## one Cl2 molecule on free-standing monolayer h-BN, 13-atom hole (three rings about one B), 9 rim atoms each with one H, at the vdW adsorption minimum
HSE06-D3(BJ) on r2SCAN+rVV10 geometries results
computed band gap at Γ for a periodic sheet of 92 atoms: 2.33 eV